Compound	Symmetry	Theory	Formation energy [eV/atom]
Cu1 Mg1 O2	#187	DFT (LDA)	-1.82